Calculated properties

formula & case & method & remark & result \\
\hline
amorphous In-Ga-Zn oxide (In:Ga:Zn = 5:1:6) & O atom (bonded to 1 In and 3 Zn; 3.63 Å from the defect) at an O vacancy (charge +2; the missing O was bonded to 2 In and 2 Zn; nearest metals In at 2.5 Å, Zn at 2.6 Å, Zn at 2.6 Å, Zn at 2.6 Å and In at 2.7 Å) & r2SCAN & not checked against measurements; a learned potential made the glass; without the cell's charged background, about 0.2 eV higher per unit of positive charge; with the core hole its sign may differ & initial-state O 1s core-level binding energy shift relative to the O average in the defect-free film 0.51 eV; initial-state O 1s core-level shift (CLS) from the same atom's binding energy in the pristine structure 0.22 eV \\
HfO$_2$:Er (Pca2₁, 6.25% cation-site substitution, 1.56% of O sites vacant for charge balance) & cell and ions relaxed to zero stress, single Hf$_{30}$Er$_2$O$_{63}$ SQS cell & LDA & - & ⟨ε^S⟩, static relative permittivity 21.1; ε$_{aa}$(0) at fixed strain, a being the long axis 18.8; ε$_{22}$(0), electronic plus ionic, at fixed strain 22.8; polar-axis (c) static dielectric constant, strain-clamped 21.6 \\